[GGA-PBE] Fe2Ni (I4/mmm), Cr substituting for Fe, under -2% of biaxial strain in the (001) plane, 10% Cr (remark: doubtful): electronic density of states near the Fermi level (within about 0.4 eV) = 0.887 states/eV per atom, DOS spin polarization near EF = -18.54 %, total spin magnetic moment of the cell = 22.04 Bohr magnetons, largest atomic spin magnetic moment = 2.446 Bohr magnetons
[DFT-LDA] monoclinic Mo₃STe₇W (Pm), neutral Te-site vacancy (site 4 of 7), supercell size: 48 atoms: electronic density of states near the Fermi level (within about 0.4 eV) = 0.381 states/eV per atom
[GGA-PBEsol] Mo3IrCuAl3 (P3m1), neutral Ir-on-Cu antisite, 32-atom cell: electronic density of states near the Fermi level (within about 0.4 eV) = 0.581 states/eV per atom
[r²SCAN+SOC] breithauptite (NiSb), Sb-site Ge, on 1 of 16 sublattice sites: electronic density of states near the Fermi level (within about 0.4 eV) = 0.475 states/eV per atom
[PBE+D3(BJ)] rhombohedral Bi₃Se₄ (R3̄m), Se-site S (6-fold site), x_S = 25% (remark: doubtful): electronic density of states near the Fermi level (within about 0.4 eV) = 0.332 states/eV per atom
[WC] orthorhombic ordered NbAs₀.₂₅P₀.₇₅ (Pmm2), in-plane biaxial strain of -2%, (001)-oriented, i.e. {001} in the tetragonal setting: electronic density of states near the Fermi level (within about 0.4 eV) = 0.286 states/eV per atom
[vdW-DF-C09] tetragonal Li₂Mg (I4/mmm): electronic density of states near the Fermi level (within about 0.4 eV) = 0.477 states/eV per atom, unscreened plasma energy averaged over polarisation directions = 6.997 eV, intraband plasma energy for polarisation parallel to the basal plane = 7.163 eV, free-carrier plasma energy in the c direction = 6.652 eV, product of resistivity and electron mean free path, averaged over directions = 9.175 10⁻¹⁶ Ω m², in-plane ρ0 × λ (⊥ c) = 8.809 10⁻¹⁶ Ω m²
[r²SCAN] trigonal NiPdSi (P31m): electronic density of states near the Fermi level (within about 0.4 eV) = 0.240 states/eV per atom